DFT results

reduced-density amorphous InGaZnO₄ (ρ = 4.75 g cm⁻³), O atom (bonded to 2 In, 1 Ga and 1 Zn; 3.03 Å from the defect) at an O vacancy (charge 0; the missing O was bonded to 1 In and 3 Zn; nearest metals Zn at 1.6 Å, In at 1.6 Å, Zn at 2.3 Å, Zn at 3.0 Å and Zn at 3.1 Å); LAK on r2SCAN geometries (remark: such values missed their lab check; a learned potential made the glass; includes a lasting rearrangement of the glass); NQCC C_Q for ¹⁷O 3.40 MHz